[r²SCAN] HgS3Zn2 (space group Fdd2) (remark: signs depend on the cell's orientation): piezoelectric stress coefficient (e15) = -0.29 C/m², piezoelectric stress coefficient (e24) = 0.32 C/m², piezoelectric stress coefficient (e31) = -0.33 C/m², piezoelectric stress coefficient (e32) = 0.30 C/m², piezoelectric stress coefficient (e33) = -0.01 C/m²